Q: What does r2SCAN give for La2MgCu3Ge4 in P-4m2 (remark: metallic, and in good metals electrons carry most of the heat)?
A: The ratio of bulk to shear moduli (K/G) is 1.85, the compressional wave velocity is 4.73 km/s, the sound velocity v_T (shear mode) is 2.66 km/s, the average sound velocity is 2.95 km/s, the θ_Debye is 329 K and the κ_ph,min is 0.78 W/mK.

Q: What does r2SCAN shifted to the HSE06 gap with spin–orbit coupling give for KPaPd2Sb2 in P-3m1?
A: The calculated energy difference ΔE (absorption onset minus band gap) is 0.15 eV, the absorption threshold for vertical transitions at α = 10 μm⁻¹ is 0.92 eV, the direct absorption coefficient at 589 nm is 39 per μm and the photovoltaic efficiency limit of a 0.5 μm film from direct optical transitions is 17.0 %.